Simulation summary

We ran r2SCAN meta-GGA on Pt3Cu2Ga (space group Cmmm, #65) and found that its bare conduction-electron plasma energy E_p is 6.33 eV, its lowest principal unscreened plasma frequency is 5.57 eV, its plasmonic FOM (−Re ε/Im ε) at 633 nm is 0.23, its solar absorptance at zero transmittance is 35 %, its luminous transmittance T_lum for a 10 nm thin film is 26 % and its hyperbolic window width is 0.00 eV.
We ran r2SCAN meta-GGA on FrPuSbO6 (space group C2/m, #12) and found that its μ_0M is 0.15 T.
We ran r2SCAN meta-GGA on Sc4Ag3 (space group I4/mmm, #139) and found that its average Bader charge of Sc is 1.11 e and its average Bader charge of Ag is -1.37 e.
When Ca3Pd7B2 (space group R-3m, #166) is calculated with r2SCAN meta-GGA, the Ca 3d contribution to N(E_F) in states per eV per Ca atom is 0.14, the Pd 4d contribution to N(E_F) in states per eV per Pd atom is 0.085 and the B 2p contribution to N(E_F) in states per eV per B atom is 0.24.
When Sr2Zn2In3 (space group Cmcm, #63) is calculated with r2SCAN meta-GGA, the nearest-neighbour spacing d(Zn–Zn) is 2.66 Å, the shortest Zn–In distance is 2.71 Å and the shortest Sr–In distance is 3.33 Å.
When Fe5NiPt6 (space group Cmmm, #65) is calculated with r2SCAN meta-GGA, the site-resolved magnetic moment (Ni) is 0.90 μB.
When TaNbMoRh (space group P4mm, #99) is calculated with r2SCAN meta-GGA, the Re ε_r at 633 nm wavelength is 5.5 and the imaginary part of the dielectric function at 633 nm is 42.
We ran r2SCAN+U on Fr2LiCoF6 (space group C2/m, #12) and found that its calculated minimum vertical gap between the valence and conduction bands is 2.50 eV and its calculated electronic band gap E_g with SOC included is 2.39 eV.